DFT results

bare (0001)-oriented β-Si3N4 surface, surface Si atom (bonded to 3 N, and to Si of the adsorbate; 0.2 Å below the adsorbate-free surface's top heavy atom) beside reacted Si2H6 (split into SiH2 (on N and Si), H (on Si) and SiH3 (on N and Si)), coverage 0.67 × 10¹⁴ cm⁻² by PBEsol ΔSCF on r²SCAN+rVV10 geometries (remark: its lab check passed, but had no case like this; the surface is metastable, as it has a lower form; other products may be lower) → core-level Si 2p3/2 binding energy (from the vacuum level of the adsorbate-free surface, calibrated to one measured line) 107.02 eV, core-level Si 2p3/2 binding-energy shift (relative to the substrate's own line) 0.29 eV